Computed values

the gas-phase reaction Sc(N(CH3)2)3 → ScH(N(CH3)2)2 + CH3NCH2 by r2SCAN-D4//PBE0-D3(BJ) (remark: the same calculation in ωB97M-V missed its lab check on main-group barriers; the saddle lies below the separated products) -> single-step activation enthalpy at 298 K 106.3 kJ/mol
a-SiO2 with Si-CH3 species at an areal density of 4.1 nm⁻², etch step (*O)3Si(CH3) + HF(g) + H2O(g) → (*O)3SiF + CH4(g) + H2O(g) (HF replacing CH3, with H2O as the proton's relay), reaction site: Si, initial bonds to O: 1.61, 1.64 and 1.66 Å, to C: 1.84 Å, bond broken: 1.84 Å, cell area: 1.45 nm² by HSE06-D3(BJ)//r2SCAN+rVV10 (remark: not checked against measurements; one patch of a glass that a learned potential made; one site of one small amorphous model) -> coadsorption energy E_coads of both reactant molecules (negative = bound) -0.90 eV